When H vacancy in RbZn2(HPO4)(PO4) (P-1) is calculated with r²SCAN with HSE06 band edges, the zero phonon line (electron capture at charge 0) is 4.25 eV.
When O vacancy in Sn2O(SO4) (P-421c) (site 8e at 0.16 0.72 0.01) is calculated with r²SCAN with HSE06 band edges (remark: further charges may be stable), the zero phonon line (electron capture at charge +2) is 3.13 eV.